DFT results

Calculations on antipolar orthorhombic (Pbca) Hf0.5Zr0.5O2 with Bi on 18.8% of the cation sites and compensating vacancies on 4.69% of the O sites (stress-free, one quasi-random Hf13Zr13Bi6O61 cell) with PBEsol (remark: not checked against measurements) yield a theoretical band gap (counting any defect levels) of 2.24 eV.
With HSE06 on r2SCAN+rVV10 geometries, we obtain for wurtzite-type AlN with lutetium substituted on 16.7% of the cation sites ((0001) epitaxial film, 0% biaxial strain, alloy modeled by one Al40Lu8N48 SQS) (remark: this method missed its lab check) a theoretical band gap (counting any defect levels) of 4.92 eV.
With HSE06, we obtain for the tetragonal P42/nmc phase of Hf0.5Zr0.5O2 with La (6.25% of cation sites) and Si (3.12% of cation sites), charge-balanced by vacancies on 1.56% of the O sublattice (σ = 0, single SQS configuration, Zr15Hf14La2SiO63) (remark: not checked against measurements; the tetragonal cell is distorted, and is tetragonal only on average) a theoretical band gap (counting any defect levels) of 5.75 eV.
With HSE06 on r2SCAN+rVV10 geometries, we obtain for polar orthorhombic (Pca21) Hf0.5Zr0.5O2 with Al on 6.25% of the cation sites, Y on 6.25% of the cation sites and compensating vacancies on 3.12% of the O sites (stress-free, one quasi-random Hf14Zr14Al2Y2O62 cell, lowest unconstrained path found for polarization reversal in 32 formula units) a theoretical band gap (at the transition state) of 5.47 eV.
With HSE06 on r2SCAN+rVV10 geometries, we obtain for Sc:Hf0.5Zr0.5O2 in the antipolar Pbca phase, 6.25 cation% Sc, with compensating V_O on 1.56% of O sites (σ = 0, single SQS configuration, Hf15Zr15Sc2O63) (remark: not checked against measurements) a theoretical band gap (counting any defect levels) of 5.12 eV.
With HSE06 on r2SCAN+rVV10 geometries, we obtain for wurtzite GaN in which Zn replaces 4.17% of the cations and O replaces 4.17% of the anions (σ = 0, Ga46Zn2N46O2 SQS (one configuration), homogeneous P reversal, wurtzite → h-BN-like → inverted wurtzite) a theoretical band gap (at the transition state) of 2.68 eV.
With HSE06 on r2SCAN+rVV10 geometries, we obtain for rutile TiO2 ((100) film strained 50% of the way to the lattice of RuO2, space group Pnn2) (remark: not checked against measurements) a theoretical band gap of 3.44 eV.
With LDA, we obtain for wurtzite-type GaN with lutetium substituted on 50% of the cation sites (σ = 0, single SQS configuration, Ga24Lu24N48) (remark: the same calculation in HSE06 missed its lab check) a theoretical band gap (counting any defect levels) of 2.17 eV.
With HSE06 on r2SCAN+rVV10 geometries, we obtain for m-phase Hf0.5Zr0.5O2 with P21/c symmetry (+1% biaxial strain relative to the polar phase's (111) plane, lowest-energy orientation for this phase, one Hf16Zr16O64 SQS cell) (remark: not checked against measurements) a theoretical band gap of 5.69 eV.
Calculations on Y-doped tetragonal (P42/nmc) HfO2 with Y on 6.25% of cation sites and compensating vacancies on 1.56% of O sites (+3% biaxial strain relative to the polar phase's (001) plane, lowest-energy orientation for this phase, one Hf30Y2O63 SQS cell) with HSE06 on r2SCAN+rVV10 geometries (remark: not checked against measurements; the tetragonal cell is distorted, and is tetragonal only on average) yield a theoretical band gap (counting any defect levels) of 6.13 eV.
With HSE06 on r2SCAN+rVV10 geometries, we obtain for O-deficient, N-doped monoclinic HfO2 (P21/c), 3.12% of anion sites holding N and 1.56% of O sites empty for charge neutrality (lattice-matched to the (111) plane of the polar phase at +2% biaxial strain, in its own lowest-energy orientation, Hf32O61N2 supercell) (remark: not checked against measurements) a theoretical band gap (counting any defect levels) of 4.77 eV.
Calculations on layered hexagonal Al0.67Sc0.33N doped with 2.08 cat% Gd, held flat (σ = 0, single SQS configuration, Al31Sc16GdN48) with PBEsol (remark: the same calculation in HSE06 missed its lab check; 4f levels left out) yield a theoretical band gap (counting any defect levels) of 1.34 eV.
Calculations on the (31-40) 180° domain wall in wurtzite BN (an IDB* broken by a kink at every 3.5 cells, which steps forward by shifting these kinks along, with both directions across the polar axis strained by -4%) with r2SCAN+rVV10 (remark: not checked against measurements; small changes of the gap are unreliable) yield a theoretical band gap (of a single domain, on the supercell's k-mesh) of 5.37 eV, a theoretical band gap (with the walls, on the supercell's k-mesh) of 5.35 eV, a valence band edge relative to a single domain's of -0.02 eV and a conduction band edge relative to a single domain's of -0.05 eV.
Calculations on wurtzite-type GaN with scandium substituted on 16.7% of the cation sites ((0001) epitaxial film, +2% biaxial strain, alloy modeled by one Ga40Sc8N48 SQS, polarization reversal of 48 formula units along the lowest path found without constraints) with HSE06 on r2SCAN+rVV10 geometries yield a theoretical band gap (at the transition state) of 3.05 eV.
Calculations on zinc blende GaN with Sr on 25% of the cation sites and Sn on 25% of the cation sites (stress-free, one quasi-random Ga24Sr12Sn12N48 cell) with HSE06 on r2SCAN+rVV10 geometries (remark: this method missed its lab check; a structure has almost no gap, so the k-mesh may be too coarse) yield a theoretical band gap (counting any defect levels) of 0.72 eV.
With HSE06 on r2SCAN+rVV10 geometries, we obtain for P21/c Hf0.5Zr0.5O2 with 6.25% of the cations replaced by Sm, charge-balanced by O vacancies at 1.56% site concentration (σ = 0, single SQS configuration, Hf15Zr15Sm2O63) (remark: not checked against measurements; 4f levels left out) a theoretical band gap (counting any defect levels) of 5.35 eV.
With r2SCAN+rVV10, we obtain for Ce-doped polar orthorhombic HfO2 (Pca2₁) with Ce on 12.5% of cation sites ((111) epitaxial film, -2% biaxial strain, alloy modeled by one Hf28Ce4O64 SQS) (remark: not checked against measurements) a theoretical band gap (counting any defect levels) of 2.39 eV.
Calculations on vacancy-compensated Mg-doped wurtzite Al0.67Sc0.33N (Mg on 6.25% of cation sites, vacancies on 2.08% of N sites) (σ = 0, Al29Sc16Mg3N47 SQS (one configuration), lowest path found for P reversal of 48 f.u., no constraint on the path) with HSE06 on r2SCAN+rVV10 geometries yield a theoretical band gap (at the transition state) of 1.50 eV.
Calculations on a rutile cell of 8 TiO2 formula units with 2 Ti replaced with Al and 1 O atom removed (film orientation: (001), biaxial strain: +2%, space group: Cm, configuration: lowest in energy found) with HSE06 on r2SCAN+rVV10 geometries (remark: not checked against measurements) yield a theoretical band gap of 3.79 eV.
Calculations on rutile TiO2 with 1 Ca for Ti and 2 F for O in 8 formula units (lowest arrangement found, stress-free, space group P1) with HSE06 on r2SCAN+rVV10 geometries (remark: not checked against measurements) yield a theoretical band gap of 3.79 eV.
Calculations on P21/c Hf0.5Zr0.5O2 with 6.25% of the cations replaced by Ba, charge-balanced by O vacancies at 3.12% site concentration (-2% biaxial strain relative to the polar phase's (111) plane, lowest-energy orientation for this phase, one Hf15Zr15Ba2O62 SQS cell) with HSE06 on r2SCAN+rVV10 geometries (remark: not checked against measurements) yield a theoretical band gap (counting any defect levels) of 5.27 eV.
With HSE06 on r2SCAN+rVV10 geometries, we obtain for Al-doped tetragonal (P42/nmc) HfO2 with Al on 6.25% of cation sites and compensating vacancies on 1.56% of O sites (0% biaxial strain relative to the polar phase's (111) plane, lowest-energy orientation for this phase, one Hf30Al2O63 SQS cell) (remark: not checked against measurements; the tetragonal cell is distorted, and is tetragonal only on average) a theoretical band gap (counting any defect levels) of 5.89 eV.
Calculations on antipolar orthorhombic (Pbca) Hf0.5Zr0.5O2 with S on 3.12% of the anion sites (stress-free, one quasi-random Hf16Zr16O62S2 cell) with r2SCAN+rVV10 (remark: not checked against measurements) yield a theoretical band gap (counting any defect levels) of 3.64 eV.
With HSE06, we obtain for orthorhombic Pca2_1 Hf0.5Zr0.5O2 with Al and Si on 6.25% and 3.12% of the cation sites and compensating V_O on 1.56% of the O sites (σ = 0, single SQS configuration, Zr15Hf14Al2SiO63) (remark: not checked against measurements; the polar phase is strongly distorted) a theoretical band gap (counting any defect levels) of 5.27 eV.
With r2SCAN, we obtain for wurtzite AlN with Sr on 12.5% of the cation sites and Ge on 12.5% of the cation sites (stress-free, one quasi-random Al36Sr6Ge6N48 cell) (remark: the same calculation in HSE06 missed its lab check) a theoretical band gap (counting any defect levels) of 1.72 eV.
Calculations on multilayer MoS2 with 4 layers in AbA/BcB/CaC/BcB registry (stacking written from the bottom layer up, anion sites capitalized) with rev-vdW-DF2 with spin-orbit coupling (remark: not checked against measurements) yield a theoretical band gap of 0.95 eV.
With HSE06 on r2SCAN+rVV10 geometries, we obtain for wurtzite-type GaN with boron substituted on 16.7% of the cation sites ((0001) epitaxial film, -3% biaxial strain, alloy modeled by one Ga40B8N48 SQS, polarization reversal of 48 formula units along the lowest path found without constraints) a theoretical band gap (at the transition state) of 3.72 eV.
With PBEsol, we obtain for antipolar orthorhombic (Pbca) Hf0.5Zr0.5O2 with Si on 6.25% of the cation sites (clamped to the polar phase's (111) plane at -2% biaxial strain, in its own lowest orientation, one quasi-random Hf15Zr15Si2O64 cell) (remark: not checked against measurements) a theoretical band gap (counting any defect levels) of 3.61 eV.
Calculations on the 180° domain wall on (31-40) in wurtzite ZnS (an IDB* with a kink every 3½ cells, whose step moves those kinks, at -4% biaxial strain across the polar axis) with HSE06 on r2SCAN+rVV10 geometries (remark: not checked against measurements; small changes of the gap are unreliable) yield a theoretical band gap (of a single domain, on the supercell's k-mesh) of 3.28 eV, a theoretical band gap (with the walls, on the supercell's k-mesh) of 3.36 eV, a valence band edge relative to a single domain's of 0.00 eV and a conduction band edge relative to a single domain's of 0.08 eV.
Calculations on Ti-doped monoclinic Hf0.5Zr0.5O2 (P21/c) with 3.12% of cation sites substituted (σ = 0, single SQS configuration, Zr16Hf15TiO64) with r2SCAN (remark: not checked against measurements) yield a theoretical band gap (counting any defect levels) of 3.37 eV.
Calculations on GaN (wurtzite), Zn content 8.33% and Ti content 8.33% of cation sites ((0001) epitaxial film, +2% biaxial strain, alloy modeled by one Ga40Zn4Ti4N48 SQS) with PBEsol (remark: the same calculation in HSE06 missed its lab check) yield a theoretical band gap (counting any defect levels) of 1.62 eV.
Calculations on Ca:Hf0.5Zr0.5O2 in the antipolar Pbca phase, 3.12 cation% Ca, with compensating V_O on 1.56% of O sites (+3% biaxial strain relative to the polar phase's (001) plane, lowest-energy orientation for this phase, one Zr16Hf15CaO63 SQS cell) with HSE06 on r2SCAN+rVV10 geometries (remark: not checked against measurements) yield a theoretical band gap (counting any defect levels) of 5.48 eV.